Simulation summary

According to AM05, MgZn2CdSTe3 (Pm, monoclinic) (remark: doubtful: it includes the strain energy of another functional's geometry) has an E_mix (ref. MgZn3STe3 and MgCd3STe3, both Pm) of -15.47 meV per atom.